DFT results

Task: estimate the r2SCAN result for GaAlIn2N2Sb2 (#6).
Answer: average N-site bond length (4 nearest neighbors) 2.162 Å

Q: What does r2SCAN give for Al2In2NAs3 (#8)?
A: The average N-site bond length (4 nearest neighbors) is 2.176 Å.

Task: estimate the r2SCAN result for Ga3N2Sb (Cm).
Answer: average N-site bond length (4 nearest neighbors) 2.033 Å

Task: estimate the HSE06 result for Al3In5N8 (#8).
Answer: average N-site bond length (4 nearest neighbors) 2.062 Å